DFT results

When a neutral missing Sn atom (v_Sn) (site 2 of 2) in TiSn3O8 [Cmmm] (relative to the pure elements, supercell of 24 atoms) is calculated with DFT-PBE, the E_f is 9.67 eV.
We ran DFT-PBE on a neutral C self-interstitial (C_i) in TaC (tantalum monocarbide) [P63mc] (36 atoms per supercell) and found that its greatest distance moved by any host atom is 0.307 angstrom.